Calculated properties

r²SCAN run on CuCrTiS4 in P2/m finished: volume per atom = 16.9 Å3/atom
r2SCAN+U run on La4MgTi3O12 in P-1 finished: volume per atom = 12.4 Å3/atom
r²SCAN run on tetragonal CrNiAl₂ in #123 finished: volume per atom = 12.9 Å3/atom
r²SCAN run on monoclinic Ca₂Ir₂InGa₃ in #8 finished: volume per atom = 20.0 Å3/atom